Simulation summary

Compound & Symmetry & Functional & Result \\
\hline
MnTlKF$_{6}$ & P-31c, trigonal & r2SCAN+U & electron effective mass in the ab plane 0.84 mₑ; m$_{e}$*[001] 1.2 mₑ \\
ULa$_{2}$Rb$_{2}$Se$_{6}$ & C2/m, monoclinic & HSE06 hybrid DFT & calculated energy band gap 2.65 eV \\